Simulation summary

Formula  Symmetry  Functional  Energy of formation [eV/atom]
ZrMg₂Dy₄SiO₁₂  P-1  r2SCAN meta-GGA  -3.5
CaPb4Te5  I4/m  r²SCAN+rVV10  -0.8
ZnCuS₂  R3m  r2SCAN meta-GGA  -0.6
Sn₄Ca₄Te₇Se  I4mm  r²SCAN+rVV10  -1.1
Os₂RuZr₆  I4/mcm  r2SCAN meta-GGA  -0.4
Zn₂CdSe₃  Cmc2₁  r²SCAN+rVV10  -0.8
SnIrP  Pmn2₁  HSE06 hybrid DFT  -0.5
SrB₂C₈  Ima2  HSE06 hybrid DFT  -0.1